First-principles data

According to r2SCAN+rVV10, trigonal Ta2N(10-10)/cubic Cu(100), lattice match 3 has a work of separation of 3.67 J/m^2, a shortest film–substrate distance of 2.04 Å and a contact potential difference of -0.342 eV.